DFT results

TiSnO$_4$ in Cmmm, No. 65 by DFT-r2SCAN -> rate of change of the band gap with pressure 16.9 meV/GPa, calculated V(dE_g/dV) -3.68 eV, calculated slope of the minimum direct gap vs. ln(V/V$_0$) -3.68 eV, modulus of hydrostatic compression 217 GPa
BaCu(SeO$_4$)$_2$ in P-1, No. 2 by DFT-r2SCAN -> rate of change of the band gap with pressure -52.7 meV/GPa, calculated V(dE_g/dV) 2.41 eV, calculated slope of the minimum direct gap vs. ln(V/V$_0$) 2.46 eV, d ln μ/d ln V of the magnetic moment μ 0.05, modulus of hydrostatic compression 45.8 GPa
CsW$_3$Cl$_9$ in P-3, No. 147 by r²SCAN+U+rVV10 -> rate of change of the band gap with pressure -33.3 meV/GPa, calculated V(dE_g/dV) 0.58 eV, calculated slope of the minimum direct gap vs. ln(V/V$_0$) 0.41 eV, d ln μ/d ln V of the magnetic moment μ 0.54, modulus of hydrostatic compression 17.3 GPa
ordered Ba$_{1.5}$Sr$_{0.5}$SnO$_3$ in P-3m1, No. 164 by DFT-r2SCAN -> rate of change of the band gap with pressure 1.0 meV/GPa, calculated V(dE_g/dV) -0.06 eV, calculated slope of the minimum direct gap vs. ln(V/V$_0$) 0.25 eV, modulus of hydrostatic compression 62.1 GPa
Ca$_5$VN$_5$ in Pbcm, No. 57 by DFT-r2SCAN -> rate of change of the band gap with pressure 14.9 meV/GPa, calculated V(dE_g/dV) -1.50 eV, calculated slope of the minimum direct gap vs. ln(V/V$_0$) -2.27 eV, modulus of hydrostatic compression 101 GPa
MnNbO$_4$ in P2/c, No. 13 by r²SCAN+U -> rate of change of the band gap with pressure -10.3 meV/GPa, calculated V(dE_g/dV) 1.89 eV, calculated slope of the minimum direct gap vs. ln(V/V$_0$) 1.89 eV, d ln μ/d ln V of the magnetic moment μ 0.31, modulus of hydrostatic compression 184 GPa
La7VO7Se5 in Cmcm by DFT-r2SCAN -> rate of change of the band gap with pressure -9.1 meV/GPa, calculated V(dE_g/dV) 0.69 eV, calculated slope of the minimum direct gap vs. ln(V/V$_0$) 0.85 eV, d ln μ/d ln V of the magnetic moment μ 0.20, modulus of hydrostatic compression 75.8 GPa
CuTiF6 in I4/mmm by DFT-r2SCAN -> rate of change of the band gap with pressure -54.5 meV/GPa, calculated V(dE_g/dV) 4.26 eV, calculated slope of the minimum direct gap vs. ln(V/V$_0$) 4.02 eV, d ln μ/d ln V of the magnetic moment μ 0.07, modulus of hydrostatic compression 78.2 GPa
Sr$_3$ZnRhO$_6$ in R-3c, No. 167 by DFT-r2SCAN -> rate of change of the band gap with pressure -11.2 meV/GPa, calculated V(dE_g/dV) 1.31 eV, calculated slope of the minimum direct gap vs. ln(V/V$_0$) 0.95 eV, d ln μ/d ln V of the magnetic moment μ 0.14, modulus of hydrostatic compression 118 GPa
SrCa2BiN in P4/mmm by r²SCAN+rVV10 -> rate of change of the band gap with pressure -9.8 meV/GPa, calculated V(dE_g/dV) 0.55 eV, calculated slope of the minimum direct gap vs. ln(V/V$_0$) 0.55 eV, modulus of hydrostatic compression 56.5 GPa
La$_3$Re$_2$O$_9$ in P-1, No. 2 by DFT-r2SCAN -> rate of change of the band gap with pressure -2.1 meV/GPa, calculated V(dE_g/dV) 0.30 eV, calculated slope of the minimum direct gap vs. ln(V/V$_0$) 0.33 eV, modulus of hydrostatic compression 143 GPa
CsFeCl$_3$·2H$_2$O in Pcca, No. 54 by r²SCAN+U -> rate of change of the band gap with pressure -5.4 meV/GPa, calculated V(dE_g/dV) 0.10 eV, calculated slope of the minimum direct gap vs. ln(V/V$_0$) 0.06 eV, d ln μ/d ln V of the magnetic moment μ 0.00, modulus of hydrostatic compression 19.1 GPa